{"formula": "InAl5Se5S", "sg": "Cm", "xc": "PET-OMAD-S+D3(BJ) (machine-learned potential)", "arithmetic mean of the Voigt and Reuss shear moduli [GPa]": 21.03, "VRH-averaged elastic modulus E [GPa]": 53.33, "highest Γ-point phonon frequency of the simulation cell [cm-1]": 452.3, "Poisson's ratio νH in the Hill approximation": 0.268}
{"formula": "Pd2NiTe6", "sg": "P-31m", "xc": "PET-OMat-S (machine-learned potential)", "arithmetic mean of the Voigt and Reuss shear moduli [GPa]": 22.22, "VRH-averaged elastic modulus E [GPa]": 58.66, "C11 [GPa]": 107.8, "C12 [GPa]": 44.80, "C13 [GPa]": 36.09, "C33 [GPa]": 61.82}
{"formula": "MgHfO3", "sg": "R-3", "xc": "PBEsol", "arithmetic mean of the Voigt and Reuss shear moduli [GPa]": 77.34, "VRH-averaged elastic modulus E [GPa]": 198.9, "C11 [GPa]": 295.7, "C12 [GPa]": 135.5, "C13 [GPa]": 82.02}
{"formula": "Cu4Cd2SnSiS2Se6", "sg": "Cm", "xc": "PET-OMAD-S+D3(BJ) (machine-learned potential)", "arithmetic mean of the Voigt and Reuss shear moduli [GPa]": 21.27, "VRH-averaged elastic modulus E [GPa]": 58.15, "highest Γ-point phonon frequency of the simulation cell [cm-1]": 457.7, "enthalpy of mixing ΔH_mix from the Cm end members Cu2CdSnSSe3 and Cu2CdSiSSe3 [meV atom⁻¹]": 7.915, "Poisson's ratio νH in the Hill approximation": 0.367, "vL (polycrystal) [km/s]": 4.227}
{"formula": "La4RuAu3", "sg": "Pmm2", "xc": "PET-OMAD-S (machine-learned potential)", "remark": "doubtful: it relaxed to a cell whose proportions differ from the given one's by over 8%", "arithmetic mean of the Voigt and Reuss shear moduli [GPa]": 14.06, "VRH-averaged elastic modulus E [GPa]": 39.47, "highest Γ-point phonon frequency of the simulation cell [cm-1]": 138.3, "Poisson's ratio νH in the Hill approximation": 0.404, "vL (polycrystal) [km/s]": 2.936, "vt (polycrystal) [km/s]": 1.179}
{"formula": "Fe2InGa3Se8", "sg": "C2", "xc": "PET-OMat-S (machine-learned potential)", "arithmetic mean of the Voigt and Reuss shear moduli [GPa]": 19.36, "VRH-averaged elastic modulus E [GPa]": 48.76, "highest Γ-point phonon frequency of the simulation cell [cm-1]": 243.3, "enthalpy of mixing ΔH_mix from the I-42m end members FeIn2Se4 and FeGa2Se4 [meV atom⁻¹]": 3.876, "Poisson's ratio νH in the Hill approximation": 0.259, "vL (polycrystal) [km/s]": 3.481}
{"formula": "Sb2SeTe2", "sg": "P-1", "xc": "PET-OMAD-S+D3(BJ) (machine-learned potential)", "arithmetic mean of the Voigt and Reuss shear moduli [GPa]": 20.84, "VRH-averaged elastic modulus E [GPa]": 54.63, "Poisson's ratio νH in the Hill approximation": 0.311}
{"formula": "Hf2SeS3", "sg": "Pm", "xc": "PET-OMat-S+D3(BJ) (machine-learned potential)", "arithmetic mean of the Voigt and Reuss shear moduli [GPa]": 23.61, "VRH-averaged elastic modulus E [GPa]": 58.88, "enthalpy of mixing ΔH_mix from the R-3m end members HfS2 and HfSe2 [meV atom⁻¹]": 2.042, "Poisson's ratio νH in the Hill approximation": 0.247}
{"formula": "ScZrRuGa", "sg": "P4mm", "xc": "PET-OMAD-S (machine-learned potential)", "arithmetic mean of the Voigt and Reuss shear moduli [GPa]": 53.99, "VRH-averaged elastic modulus E [GPa]": 140.9, "C11 [GPa]": 190.0, "C12 [GPa]": 89.75, "C13 [GPa]": 95.19, "C33 [GPa]": 148.4}
{"formula": "Na2ThP2", "sg": "P-3m1", "xc": "SevenNet-0 (machine-learned potential)", "arithmetic mean of the Voigt and Reuss shear moduli [GPa]": 25.49, "VRH-averaged elastic modulus E [GPa]": 64.37, "C11 [GPa]": 93.96, "C12 [GPa]": 40.32, "C13 [GPa]": 28.39, "C33 [GPa]": 50.38}
{"formula": "NiCu5Al4", "sg": "Cm", "xc": "PET-OMat-S (machine-learned potential)", "arithmetic mean of the Voigt and Reuss shear moduli [GPa]": 50.50, "VRH-averaged elastic modulus E [GPa]": 132.9, "Poisson's ratio νH in the Hill approximation": 0.316, "vL (polycrystal) [km/s]": 5.593, "vt (polycrystal) [km/s]": 2.903, "θD^el [K]": 407.0}
{"formula": "SrTaNO2", "sg": "I4cm", "xc": "HSE06", "arithmetic mean of the Voigt and Reuss shear moduli [GPa]": 103.6, "VRH-averaged elastic modulus E [GPa]": 250.2, "C11 [GPa]": 311.7, "C12 [GPa]": 88.73, "C13 [GPa]": 89.40, "C33 [GPa]": 172.7}
{"formula": "Pt8Cu3AgGa4", "sg": "Immm", "xc": "PET-OMAD-S (machine-learned potential)", "arithmetic mean of the Voigt and Reuss shear moduli [GPa]": 60.93, "VRH-averaged elastic modulus E [GPa]": 165.6, "highest Γ-point phonon frequency of the simulation cell [cm-1]": 221.0, "enthalpy of mixing ΔH_mix from the I4/mmm end members Pt2CuGa and Pt2AgGa [meV atom⁻¹]": 1.973, "Poisson's ratio νH in the Hill approximation": 0.359, "vL (polycrystal) [km/s]": 4.191}
{"formula": "Mo4Cr3WMn4Al4", "sg": "P-43m", "xc": "SevenNet-0 (machine-learned potential)", "arithmetic mean of the Voigt and Reuss shear moduli [GPa]": 53.85, "VRH-averaged elastic modulus E [GPa]": 147.2, "highest Γ-point phonon frequency of the simulation cell [cm-1]": 343.9, "enthalpy of mixing ΔH_mix from the F-43m end members MoCrMnAl and MoWMnAl [meV atom⁻¹]": 5.091, "Poisson's ratio νH in the Hill approximation": 0.366, "vL (polycrystal) [km/s]": 5.651}
{"formula": "Rh2CuAl8", "sg": "C2/m", "xc": "PET-MAD-S 1.6 (machine-learned potential)", "arithmetic mean of the Voigt and Reuss shear moduli [GPa]": 42.99, "VRH-averaged elastic modulus E [GPa]": 114.7, "Poisson's ratio νH in the Hill approximation": 0.334, "vL (polycrystal) [km/s]": 5.941, "vt (polycrystal) [km/s]": 2.964, "θD^el [K]": 401.7}
{"formula": "LiRhSe2", "sg": "P-3m1", "xc": "PET-MAD-S 1.6 (machine-learned potential)", "arithmetic mean of the Voigt and Reuss shear moduli [GPa]": 34.65, "VRH-averaged elastic modulus E [GPa]": 88.03, "C11 [GPa]": 140.9, "C12 [GPa]": 47.75, "C13 [GPa]": 39.27, "C33 [GPa]": 73.08}
{"formula": "ScInAlN3", "sg": "C2/c", "xc": "PBEsol", "arithmetic mean of the Voigt and Reuss shear moduli [GPa]": 131.6, "VRH-averaged elastic modulus E [GPa]": 326.2, "Poisson's ratio νH in the Hill approximation": 0.239, "vL (polycrystal) [km/s]": 8.078, "vt (polycrystal) [km/s]": 4.728}
{"formula": "AgTlS2", "sg": "I-42d", "xc": "BEEF-vdW", "arithmetic mean of the Voigt and Reuss shear moduli [GPa]": 11.83, "VRH-averaged elastic modulus E [GPa]": 32.40, "C11 [GPa]": 49.63, "C12 [GPa]": 37.07, "C13 [GPa]": 37.09, "C33 [GPa]": 50.08}
{"formula": "URh2B2C", "sg": "Fmmm", "xc": "PET-OMat-S (machine-learned potential)", "arithmetic mean of the Voigt and Reuss shear moduli [GPa]": 63.30, "VRH-averaged elastic modulus E [GPa]": 172.8, "Poisson's ratio νH in the Hill approximation": 0.365, "vL (polycrystal) [km/s]": 5.266, "vt (polycrystal) [km/s]": 2.426, "θD^el [K]": 352.7}
{"formula": "MgCd2ZnO4", "sg": "Cm", "xc": "SevenNet-l3i5 (machine-learned potential)", "arithmetic mean of the Voigt and Reuss shear moduli [GPa]": 28.00, "VRH-averaged elastic modulus E [GPa]": 77.18, "Poisson's ratio νH in the Hill approximation": 0.378}
{"formula": "Ta3NbCr3", "sg": "P-6m2", "xc": "PET-OMat-S (machine-learned potential)", "arithmetic mean of the Voigt and Reuss shear moduli [GPa]": 85.97, "VRH-averaged elastic modulus E [GPa]": 228.0, "highest Γ-point phonon frequency of the simulation cell [cm-1]": 316.6, "enthalpy of mixing ΔH_mix from the P6/mmm end members Ta4Cr3 and Nb4Cr3 [meV atom⁻¹]": 1.883, "Poisson's ratio νH in the Hill approximation": 0.326, "vL (polycrystal) [km/s]": 5.256}
{"formula": "BaCoSi2", "sg": "Pmmn", "xc": "SevenNet-0 (machine-learned potential)", "arithmetic mean of the Voigt and Reuss shear moduli [GPa]": 21.78, "VRH-averaged elastic modulus E [GPa]": 58.72, "Poisson's ratio νH in the Hill approximation": 0.348, "vL (polycrystal) [km/s]": 4.255, "vt (polycrystal) [km/s]": 2.054, "θD^el [K]": 252.0}
{"formula": "Ca2Ni", "sg": "Pnma", "xc": "PET-OMat-S (machine-learned potential)", "arithmetic mean of the Voigt and Reuss shear moduli [GPa]": 14.32, "VRH-averaged elastic modulus E [GPa]": 36.11, "Poisson's ratio νH in the Hill approximation": 0.261, "vL (polycrystal) [km/s]": 4.057, "vt (polycrystal) [km/s]": 2.307, "θD^el [K]": 249.8}
{"formula": "Zr3TaC2", "sg": "P-3m1", "xc": "MACE-MPA-0 (machine-learned potential)", "arithmetic mean of the Voigt and Reuss shear moduli [GPa]": 43.89, "VRH-averaged elastic modulus E [GPa]": 117.6, "C11 [GPa]": 270.7, "C12 [GPa]": 78.96, "C13 [GPa]": 63.73, "C33 [GPa]": 176.1}